DFT results

[LDA] Sn2S3Se [C2/m], ultrathin sheet, 1L: ionization potential = 6.34 eV
[PBEsol] HfZr4N5 (hafnium zirconium nitride) [C2/m]: density of states within about 0.4 eV of the Fermi level = 0.313 states/eV per atom
[PBE] TiSi (titanium silicide) [Cmmm], (010)-oriented surface, 8.2 Å thick layer: work function = 3.58 eV
[mBJ] rock-salt PbSe, point defect P_Se, 1 out of 16: theoretical widest gap near the Fermi level = 0.784 eV, theoretical gap between filled and empty levels = 0.000 eV [measured: undoped PbSe (Fm-3m): band gap 0.27 eV (approximate)]
[r2SCAN] ZrTiSi2 (zirconium titanium silicide) [Pmn21]: density of states within about 0.4 eV of the Fermi level = 0.343 states/eV per atom
[PBEsol+D3] In2Ga2S2TeSe [P31m], neutral Ga vacancy (site 4 of 4), 24-atom cell, from the pure elements (remark: doubtful: it includes the strain energy of another functional's geometry): formation energy = 2.85 eV
[PBE] α-LiGaO2 (remark: doubtful: it includes the strain energy of another functional's geometry): formation energy = -1.94 eV/atom
[r2SCAN] TiCuAl4 intermetallic [Cmmm], neutral point defect Ti_Al (site 5 of 5), 24-atom host supercell, chemical potentials taken from the elemental phases: formation energy = 0.76 eV